{"formula": "YMn7O12", "sg": "Im-3, no. 204", "xc": "r²SCAN", "volume [Å³/atom]": 10.1}
{"formula": "Ni3Si0.5Fe0.5", "sg": "Pm-3m, no. 221", "case": "random substitutional alloy", "xc": "r²SCAN", "volume [Å³/atom]": 10.6}
{"formula": "Fe0.75Sn0.25Pt3", "sg": "Pm-3m", "case": "random alloy", "xc": "r²SCAN", "volume [Å³/atom]": 15.1}
{"formula": "ZnAl0.75Ga1.25O4", "sg": "Fd-3m", "case": "random alloy", "xc": "r²SCAN", "volume [Å³/atom]": 10.0}
{"formula": "Cd0.938Sn0.062S", "sg": "P6_3mc, no. 186", "case": "random substitutional alloy", "xc": "r²SCAN+rVV10", "volume [Å³/atom]": 25.3}
{"formula": "Ag2CdGeTe2Se2", "sg": "C2, no. 5", "xc": "r²SCAN+rVV10", "volume [Å³/atom]": 28.5}
{"formula": "CuB(S0.625Se0.375)2", "sg": "I-42d, no. 122", "case": "random substitutional alloy", "xc": "r²SCAN", "volume [Å³/atom]": 15.1}
{"formula": "Rb2Hg3S4", "sg": "Ibam", "xc": "r²SCAN+rVV10", "volume [Å³/atom]": 27.3}